Simulation summary

r2SCAN+rVV10 predicts that wurtzite InSb has a rms displacement along one axis at 298 K (In) of 0.127 Å and a rms displacement along one axis at 298 K (Sb) of 0.117 Å.
r²SCAN gives ilmenite-type LiAsO$_3$ in R-3 a rms displacement along one axis at 298 K (Li) of 0.116 Å, a rms displacement along one axis at 298 K (As) of 0.062 Å and a rms displacement along one axis at 298 K (O) of 0.074 Å.
r2SCAN+rVV10 predicts that C$_3$H$_5$AgOS$_2$ in P2$_1$/c has a rms displacement along one axis at 298 K (Ag) of 0.173 Å, a rms displacement along one axis at 298 K (H) of 0.242 Å, a rms displacement along one axis at 298 K (C) of 0.157 Å, a rms displacement along one axis at 298 K (O) of 0.158 Å and a rms displacement along one axis at 298 K (S) of 0.150 Å.
r2SCAN+U gives FeOF in Pnma a rms displacement along one axis at 298 K (Fe) of 0.076 Å, a rms displacement along one axis at 298 K (O) of 0.088 Å and a rms displacement along one axis at 298 K (F) of 0.092 Å.
r2SCAN+rVV10 predicts that Cs$_2$Gd$_6$N$_2$Te$_7$ in C2/m has a rms displacement along one axis at 298 K (Cs) of 0.158 Å, a rms displacement along one axis at 298 K (Gd) of 0.096 Å, a rms displacement along one axis at 298 K (N) of 0.095 Å and a rms displacement along one axis at 298 K (Te) of 0.113 Å.
r²SCAN gives SrPdGa$_3$ in Cmcm a rms displacement along one axis at 298 K (Sr) of 0.090 Å, a rms displacement along one axis at 298 K (Pd) of 0.092 Å and a rms displacement along one axis at 298 K (Ga) of 0.094 Å.
r2SCAN+U gives TiTaO$_4$ in I4$_1$md a rms displacement along one axis at 298 K (Ti) of 0.065 Å, a rms displacement along one axis at 298 K (Ta) of 0.063 Å and a rms displacement along one axis at 298 K (O) of 0.074 Å.
r²SCAN predicts that BaPr$_2$In$_2$O$_7$ in P4$_2$/mnm has a rms displacement along one axis at 298 K (Ba) of 0.095 Å, a rms displacement along one axis at 298 K (Pr) of 0.069 Å, a rms displacement along one axis at 298 K (In) of 0.063 Å and a rms displacement along one axis at 298 K (O) of 0.094 Å.
r²SCAN gives Mo$_3$S$_4$ in P-1 a rms displacement along one axis at 298 K (Mo) of 0.059 Å and a rms displacement along one axis at 298 K (S) of 0.067 Å.
r²SCAN gives CrBON in Pmc21 a rms displacement along one axis at 298 K (Cr) of 0.062 Å, a rms displacement along one axis at 298 K (B) of 0.061 Å, a rms displacement along one axis at 298 K (O) of 0.062 Å and a rms displacement along one axis at 298 K (N) of 0.057 Å.
r2SCAN+rVV10 gives Ba$_5$CrN$_5$ in C2/m a rms displacement along one axis at 298 K (Ba) of 0.101 Å, a rms displacement along one axis at 298 K (Cr) of 0.085 Å and a rms displacement along one axis at 298 K (N) of 0.111 Å.
r²SCAN predicts that TlCr$_3$S$_5$ in C2/m has a rms displacement along one axis at 298 K (Tl) of 0.185 Å, a rms displacement along one axis at 298 K (Cr) of 0.077 Å and a rms displacement along one axis at 298 K (S) of 0.082 Å.